First-principles data

MN15-L predicts that CaLaPt2Ni6B2 in P6/mmm (+2% biaxial strain in the (0001) plane) has a density of states within about 0.4 eV of the Fermi energy of 0.431 states/eV per atom.
r2SCAN predicts that Pt$_4$Cu$_2$InGa in P4/mmm (keeping the Pt$_4$Ag$_2$InGa lattice) has a density of states within about 0.4 eV of the Fermi energy of 0.322 states/eV per atom.
PBEsol predicts that MnF$_3$ in Pm-3m (AFM, alternating (110) planes) has a density of states within about 0.4 eV of the Fermi energy of 0.365 states/eV per atom, a largest local spin magnetic moment μ$_{spin}$ of 3.487 μB and a total energy relative to the ferromagnetically initialized calculation of 220.4 meV per Mn atom. When MnF3 (monoclinic, C2/c) is measured, the ordered moment is 4 μB (for Mn, 4.2 K).
r2SCAN gives IrCo$_2$PdGa$_4$ in C2/m (R-3m ordering) a density of states within about 0.4 eV of the Fermi energy of 0.307 states/eV per atom, a degree of spin polarisation around E$_F$ of 5.07 % and a largest local spin magnetic moment μ$_{spin}$ of 1.266 μB.
HSE06+D3(BJ) predicts that 4Hb-TaS2 in P63/mmc (+3% uniaxial strain along [1-100]) has a density of states within about 0.4 eV of the Fermi energy of 0.402 states/eV per atom.
PBEsol gives Sc$_2$Ta$_2$BC$_2$ in P1 (keeping the Sc$_2$Mo$_2$BC$_2$ lattice) a density of states within about 0.4 eV of the Fermi energy of 0.471 states/eV per atom.
HISS predicts that Ti$_2$Mo$_8$AlNi in P-1 (at p = 6 GPa) has a density of states within about 0.4 eV of the Fermi energy of 0.643 states/eV per atom.
WC gives TiNbCu4Al2 in P4/mmm a density of states within about 0.4 eV of the Fermi energy of 0.606 states/eV per atom, a degree of spin polarisation around E$_F$ of 1.34 % and a largest local spin magnetic moment μ$_{spin}$ of 0.489 μB.
PBEsol+SOC predicts that Ni5Al6 in Immm (remark: doubtful: the average over energy may be far from the value at the Fermi level itself, and can even change the other way) has a density of states within about 0.4 eV of the Fermi energy of 0.404 states/eV per atom.
PBEsol gives Ba4TiRu3O12 in R-3m (at 5 GPa) a density of states within about 0.4 eV of the Fermi energy of 0.455 states/eV per atom, a degree of spin polarisation around E$_F$ of -12.64 % and a largest local spin magnetic moment μ$_{spin}$ of 0.734 μB.
PBEsol predicts that AuGe$_4$ in P3$_1$21 (keeping the IrGe$_4$ lattice) has a density of states within about 0.4 eV of the Fermi energy of 0.391 states/eV per atom.
r2SCAN+D3(BJ) gives C$_{20}$H$_{20}$AsF$_6$O$_4$S$_{12}$ in P-1 (at p = 1 GPa) a density of states within about 0.4 eV of the Fermi energy of 0.068 states/eV per atom.
r2SCAN gives Sr$_2$ZrBiO$_6$ in P2$_1$/c (under uniaxial strain of +0.75% in the [010] direction) a density of states within about 0.4 eV of the Fermi energy of 0.206 states/eV per atom, an energy difference ΔE with respect to the unstrained lattice of 0.382 meV atom⁻¹ and a longitudinal stress in uniaxial tension (+) or compression (−) of 1.267 GPa.
r2SCAN+rVV10 predicts that ScGe$_3$BiTe$_6$ in R3m (at p = 6 GPa) (remark: doubtful: the average over energy may be far from the value at the Fermi level itself, and can even change the other way) has a density of states within about 0.4 eV of the Fermi energy of 0.277 states/eV per atom.
r2SCAN predicts that ScBi$_3$Ru$_2$O$_9$ in C2/m (at p = 20 GPa) has a density of states within about 0.4 eV of the Fermi energy of 0.264 states/eV per atom, a degree of spin polarisation around E$_F$ of -69.07 % and a largest local spin magnetic moment μ$_{spin}$ of 0.712 μB.
r2SCAN predicts that Pd$_2$AlSn in P2$_1$/c has a density of states within about 0.4 eV of the Fermi energy of 0.267 states/eV per atom.